Calculations on the gas-phase dissociation Fe(CO)3(py)⁺ → Fe(CO)3⁺ + pyridine (py: pyridine) with ωB97M-V//ωB97X-D3(BJ) (remark: not checked against measurements; far from the other functionals; a ground state's spin is unsure) yield an energy of dissociation at 0 K of 2.12 eV. With ωB97M-V//ωB97X-D3(BJ), we obtain for the gas-phase dissociation TiCl4(py)⁺ → TiCl4⁺ + pyridine (py: pyridine) (remark: not checked against measurements) an energy of dissociation at 0 K of 2.59 eV. With ωB97M-V//ωB97X-D3(BJ), we obtain for the gas-phase dissociation Cr(CO)4(PMe3)⁺ → Cr(CO)4⁺ + PMe3 (remark: not checked against measurements; far from the other functionals; the double hybrid and the other functionals disagree; a ground state's spin is unsure) an energy of dissociation at 0 K of 1.60 eV. With ωB97M-V//ωB97X-D3(BJ), we obtain for the gas-phase dissociation Fe(CO)4(PF3)⁻ → Fe(CO)4⁻ + PF3 (remark: not checked against measurements; the double hybrid and the other functionals disagree; the ion is at best metastable) an energy of dissociation at 0 K of 0.24 eV. With ωB97M-V//ωB97X-D3(BJ), we obtain for the gas-phase dissociation CoCp(CO)(CNMe)⁺ → Co(CO)(CNMe) + Cp⁺ (CNMe: methyl isocyanide) (remark: not checked against measurements; the double hybrid and the other functionals disagree) an energy of dissociation at 0 K of 5.57 eV. Calculations on the gas-phase dissociation Ti(OMe)4(AsH3)⁻ (in loosely held pieces) → Ti(OMe)4⁻ + AsH3 with ωB97M-V//ωB97X-D3(BJ) (remark: not checked against measurements) yield an energy of dissociation at 0 K of 0.26 eV. Calculations on the gas-phase dissociation InCl2(iPr-amd)⁻ → InCl2⁻ + iPr-amd (iPr-amd: N,N'-diisopropylacetamidinato) with ωB97M-V//ωB97X-D3(BJ) (remark: not checked against measurements) yield an energy of dissociation at 0 K of 1.44 eV. With ωB97M-V//ωB97X-D3(BJ), we obtain for the gas-phase dissociation Cu(acac)(py)⁻ → Cu(py) + acac⁻ (acac: acetylacetonato, py: pyridine) (remark: not checked against measurements) an energy of dissociation at 0 K of 1.81 eV. Calculations on the gas-phase dissociation WO2(NEt2)2⁺ → WO(NEt2)2⁺ + O with ωB97M-V//ωB97X-D3(BJ) (remark: not checked against measurements) yield an energy of dissociation at 0 K of 5.36 eV. With ωB97M-V//ωB97X-D3(BJ), we obtain for the gas-phase dissociation SeH(OSiMe3)⁻ → SeH⁻ + OSiMe3 (remark: not checked against measurements) an energy of dissociation at 0 K of 1.53 eV. With ωB97M-V//ωB97X-D3(BJ), we obtain for the gas-phase dissociation SbH2(OSiMe3)⁺ (in loosely held pieces) → SbH(OSiMe3)⁺ + H (remark: not checked against measurements) an energy of dissociation at 0 K of 1.93 eV.